the gas-phase dissociative electron attachment e⁻ + CHClBrI → CClBrI + H⁻
functional: CCSD(T)//ωB97X-D3(BJ)
remark: not checked against measurements
0 K thermochemical limit for the reaction: 3.21 eV